Calculated properties

## adsorbed Ag monomer on Cu(110) stretched biaxially by 1.5%
transition-state theory on r²SCAN+rVV10 results
remark: not checked against measurements; the prefactor is assumed, and may be tenfold off
exchange rate per path with a surface atom at 25 °C: 15000 s⁻¹
exchange rate per path with a surface atom at 100 °C: 600000 s⁻¹
exchange rate per path with a surface atom at 250 °C: 4.2e+07 s⁻¹
exchange rate per path with a surface atom at 400 °C: 4.4e+08 s⁻¹

## hcp Ru (11-22)[1-100] symmetric tilt grain boundary containing Pt, 1 solute atom per 0.95 nm²
DFT (PBEsol) results
remark: the same calculation in r2SCAN missed its lab check
ΔE_seg for the most stable segregation site, bulk Ru substitutional reference (negative = attractive): -0.17 eV

## near-interface trivalent silicon (two Si back bonds, one O back bond), HfSiO4 on Si(001), 0.7 Å into the Si from interface 1, the upper (001) face of Si against HfSiO4, total charge 0, reaction: Si-H → H in one of that atom's back bonds
hybrid DFT (HSE06) results
remark: one path at one site in one model; this method missed its lab check
E_TS − E_IS: 2.04 eV

## short-circuit capacitor model of (001) ZrO2 in the monoclinic P21/c structure, contacted on both sides by TaN(111) with Ta termination, 8 cation planes thick, clamped to the polar phase's lattice, twofold axis a along the polar phase's long axis, rock-salt TaN strained to fit the film, abrupt single-domain model, planes counted from an interface, mean of both sides
r²SCAN+rVV10 results
remark: not checked against measurements
Bader charge averaged over the cations in cation plane 1: 2.19 e
Bader charge averaged over the cations in cation plane 2: 2.66 e
Bader charge averaged over the cations in cation plane 3: 2.67 e
Bader charge averaged over the cations in cation plane 4: 2.67 e

## α-quartz GeO2 (P3121), F on O's site next to a vacancy of Ge, charge 0, spin 1/2, about C1 symmetry, nucleus: O with 1 O at 1.45 Å and 1 Ge at 1.81 Å, part of the defect, 2.86 Å from the atom with the most spin
DD-PBE0 on HSE06 geometries results
isotropic hyperfine parameter a for ¹⁷O: -6.10 MHz
anisotropic ¹⁷O hyperfine coupling constant b (A∥ = a + 2b): -2.14 MHz
¹⁷O nuclear quadrupole coupling e²Qq/h: -18.6 MHz
net spin within the atom's Voronoi cell: 0.011 electrons

## clean (110) facet of NiAl, ordered monolayer of the phosphonic acid C12H27O3P (R-PO(OH)2 → RPO3* + H2, R = dodecyl), surface density 3.46 molecules per nm², 2 in each cell
rev-vdW-DF2 results
remark: not checked against measurements
surface work function prior to functionalisation: 4.92 eV

## α-cristobalite SiO2(101) with 4.9 single silanols per nm², band of the bend of OH bonded to Si (mixed with the Si-O stretch of OH bonded to Si; motion of the slab's own bonds; the lower in wavenumber of 2 such; one mode per cell) at the reacting site before the step O-SiMe3* + BCl3 → O-BCl2* + SiMe3Cl (earlier: SiMe3(NMe2) binds at O-H and loses NMe2 as HNMe2), 1.6 nm² cell
DFT (PBEsol) results
remark: such values missed their lab check in r2SCAN+rVV10
ω_harm: 873 1/cm

## rutile (titanium dioxide), nearest-neighbor F_{O}–F_{O} pair, charge +1, spin 1/2, about C1 symmetry, nucleus: Ti with 6 O at 2.01 to 2.04 Å, with the most spin
DD-PBE0 on HSE06 geometries results
remark: this charge is never the stable one
net spin within the atom's Voronoi cell: 0.583 electrons